Relaxed structures from a DFT study of these cases:
- Pd in place of one Ta atom 1.3 Å below the Al-terminated Al3Ta(110) surface
- Pd in place of one Ta atom 4.0 Å below the Al-terminated Al3Ta(110) surface

They can include metastable forms, forms that only their symmetry keeps from distorting, and reference structures, such as a clean host or a free molecule. Many lattices were held, and may come from another functional. Learned potentials proposed many of the starting structures, and made any amorphous part.

A slab (42 Al, 1 Pd and 11 Ta atoms), relaxed in rev-vdW-DF2 with the first 18 atoms held:
54
Lattice="8.5481 0 0 -4.2741 8.1571 0 0 0 24.4" pbc="T T F"
Al 2.137 1.359 5.5
Al 6.411 1.359 5.5
Al -2.137 4.079 5.5
Al 2.137 4.079 5.5
Al -2.137 6.798 5.5
Al 2.137 6.798 5.5
Ta 0 0 6.859
Al 4.274 0 6.859
Al 0 2.719 6.859
Ta 4.274 2.719 6.859
Ta 0 5.438 6.859
Al 4.274 5.438 6.859
Al 2.137 1.359 8.219
Al 6.411 1.359 8.219
Al -2.137 4.079 8.219
Al 2.137 4.079 8.219
Al -2.137 6.798 8.219
Al 2.137 6.798 8.219
Ta 4.274 0.003 9.599
Ta 0 2.716 9.599
Al 4.274 2.723 9.581
Al 0 5.438 9.602
Ta 4.274 5.438 9.607
Al 4.274 8.154 9.582
Al 2.137 1.359 10.938
Al 6.411 1.359 10.939
Al 2.147 4.08 10.953
Al 6.401 4.08 10.953
Al -2.147 6.796 10.953
Al 2.147 6.796 10.953
Ta 0 0.002 12.281
Al 4.274 0.005 12.299
Al 0 2.713 12.299
Ta 4.274 2.717 12.281
Ta 0 5.438 12.337
Al 4.274 5.438 12.351
Al 2.137 1.36 13.631
Al 6.411 1.36 13.632
Al 2.13 4.049 13.67
Al 6.416 4.049 13.67
Al -2.132 6.827 13.67
Al 2.131 6.827 13.671
Pd 4.274 5.437 14.872
Ta 0 2.722 14.969
Ta 0 8.154 14.969
Al 4.273 2.765 15.24
Al -0.001 5.438 15.217
Al 4.273 8.111 15.244
Al 2.137 1.359 16.265
Al 6.41 1.36 16.266
Al -2.065 4.104 16.427
Al 2.063 4.104 16.428
Al -2.063 6.772 16.427
Al 2.063 6.772 16.428

A slab (42 Al, 1 Pd and 11 Ta atoms), relaxed in rev-vdW-DF2 with the first 18 atoms held:
54
Lattice="8.5481 0 0 -4.2741 8.1571 0 0 0 24.4" pbc="T T F"
Al 2.137 1.359 5.5
Al 6.411 1.359 5.5
Al -2.137 4.079 5.5
Al 2.137 4.079 5.5
Al -2.137 6.798 5.5
Al 2.137 6.798 5.5
Ta 0 0 6.859
Al 4.274 0 6.859
Al 0 2.719 6.859
Ta 4.274 2.719 6.859
Ta 0 5.438 6.859
Al 4.274 5.438 6.859
Al 2.137 1.359 8.219
Al 6.411 1.359 8.219
Al -2.137 4.079 8.219
Al 2.137 4.079 8.219
Al -2.137 6.798 8.219
Al 2.137 6.798 8.219
Ta 0 2.718 9.603
Al 4.274 2.723 9.582
Al 0 5.434 9.582
Ta 4.274 5.439 9.603
Al 0 0 9.689
Ta 4.274 0 9.652
Al 2.133 1.376 10.933
Al 6.414 1.376 10.933
Al -2.137 4.079 10.946
Al 2.136 4.078 10.946
Al -2.141 6.781 10.933
Al 2.141 6.781 10.933
Al 4.274 0 12.331
Al -0.001 2.647 12.32
Ta 4.274 2.696 12.306
Ta 0 5.461 12.306
Al 4.274 5.51 12.32
Pd 0 -0.001 12.696
Al -2.138 4.078 13.643
Al 2.136 4.079 13.643
Al 2.15 1.373 13.692
Al 6.397 1.373 13.692
Al -2.124 6.784 13.692
Al 2.123 6.784 13.692
Ta 4.274 0 14.997
Ta -0.001 2.74 15.043
Ta 4.274 5.418 15.043
Al 4.273 2.719 15.259
Al 0 5.438 15.26
Al 0 0 15.382
Al 2.144 1.356 16.322
Al 6.403 1.356 16.322
Al 2.137 4.079 16.287
Al 6.41 4.079 16.287
Al -2.13 6.802 16.322
Al 2.129 6.802 16.322
